Within r2SCAN ΔSCF on r2SCAN+rVV10 geometries, a surface Zn atom (bonded to 3 O, and to O of the adsorbate; 1.2 Å below the adsorbate-free surface's top heavy atom) beside reacted iPrOH (split into C3H7O (on Zn) and H (on O)) on hydroxylated wurtzite ZnO(0001), with 5.6 bridging OH per nm² (coverage 0.92 per nm²) (remark: the slab has an unscreened polarization field; the slab's own field lowers the top's lines by roughly 0.2 eV against the substrate's; its calibration, in a metal, may not carry over; other products may be lower) is found to have a Zn 2p3/2 core-level binding energy (CLBE, from the surface's pre-adsorption vacuum level, aligned to one measured peak) of 1024.21 eV.